Calculated properties

| Formula | Case | Theory | Remark | Result |
|---|---|---|---|---|
| (101) surface of α-cristobalite SiO2 with 4.9 Q³ silanols per nm² | reaction O-Zr(NMe2)(OH)2* + H2O → O-Zr(OH)3* + HNMe2 (co-reactant's ligand exchange; following O-H* + Zr(NMe2)4 → O-Zr(NMe2)3* + HNMe2 and then O-Zr(NMe2)3* + H2O → O-Zr(NMe2)2(OH)* + HNMe2 and then O-Zr(NMe2)2(OH)* + H2O → O-Zr(NMe2)(OH)2* + HNMe2; the grafted Zr is bonded to one O and one OH of the surface), 1.63 nm² cell | transition-state theory on rev-vdW-DF2//r2SCAN+rVV10 | r2SCAN+rVV10 missed its lab check on barriers | log10 of the rate constant (s⁻¹) for reaction from the adsorbed state at 100 °C 9.7; log10 of the rate constant (s⁻¹) for reaction from the adsorbed state at 200 °C 10.5; log10 of the rate constant (s⁻¹) for reaction from the adsorbed state at 300 °C 11.0; log10 of the rate constant (s⁻¹) for reaction from the adsorbed state at 400 °C 11.4 |
| bare Pt(111) substrate | ordered monolayer of the carboxylic acid C19H38O2 (R-COOH → RCOO* + ½ H2, R = octadecyl) | optB88-vdW on rev-vdW-DF2 geometries | this kind of calculation missed its lab check | energetically most favorable coverage on a per-molecule basis (out of 3.75, 4.28 and 5) 4.28 molecules/nm² |
| amorphous Ga-Zn oxide (Ga:Zn = 2:1) | O atom (bonded to 1 Ga and 2 Zn; 3.82 Å from the defect) at an O vacancy (charge 0; the missing O was bonded to 3 Ga; nearest metals Ga at 1.6 Å, Ga at 1.7 Å, Zn at 3.4 Å, Zn at 3.4 Å and Ga at 3.5 Å) | r2SCAN | such values missed their lab check; a learned potential made the glass; includes a lasting rearrangement of the glass | ¹⁷O quadrupolar coupling constant C_Q 5.44 MHz; η (EFG) 0.33 |
| thermal (non-plasma) ALD of Cu onto Cu(111) with sequential Cu(hfac)2 and H2 exposures, Cu(hfac)2 first | doses: 10 Pa for 2 s then 100 Pa for 10 s, with 5 s purges, hfac: hexafluoroacetylacetonate | a mean-field microkinetic model on optB88-vdW//rev-vdW-DF2 (worse than guessing on published processes) | this model missed its lab check; the precursor already loosens a ligand as it lands; the model has no sink for the precursor's carbon, so any that stays limits growth; no growth of Cu, with solid C favoured; that may be false, as this functional puts deposition too far uphill; a gap in growth may be false, as a full layer can jam in the model | net Cu gain per ALD cycle at a substrate temperature of 200 °C 0.017 atoms/nm² |
| bilayer of MoSSe (Se-Mo-S from the bottom) on MoSSe (S-Mo-Se from the bottom) sliding from AbA BcB to AbA CaC stacking | at -2% biaxial strain, sites lettered from the bottom, anions in capitals | rev-vdW-DF2 | not checked against measurements; sensitive to the choice of valence shells | E_b 22.59 meV Å⁻²; interlayer sliding barrier 13.68 meV per unit cell; interlayer slip barrier per unit interface area 1.578 meV Å⁻²; interlayer shear strength 437 MPa |
| gas-phase dissociation PCl2(OtBu) → PCl(OtBu) + Cl | - | CCSD(T)//ωB97X-D3(BJ) | not checked against measurements | BDE at 0 K 3.43 eV |
| α-alumina | H_i–Hf_Al, charge -2, atom: Al with 3 O at 1.79 to 1.84 Å, 2.1 Å from the defect | HSE06 ΔSCF on r2SCAN geometries | such values missed their lab check, which had only other elements | Al 2p XPS chemical shift relative to the defect-free host -2.58 eV |
| CH3CH(CH3)OH* → CH3CH(CH2)OH* + H* on Ru(0001) precovered with 1.3 cod nm⁻² | 1.59 nm² cell, cod: 1,5-cyclooctadiene | harmonic transition-state theory on r2SCAN+rVV10//rev-vdW-DF2 | the same calculation in rev-vdW-DF2 missed its lab check on clean surfaces' barriers; may be too fast, as any rise to the separated fragments isn't counted | log10(k_f/s⁻¹) at 200 °C 6.1; log10(k_f/s⁻¹) at 300 °C 7.1; log10(k_f/s⁻¹) at 400 °C 7.9 |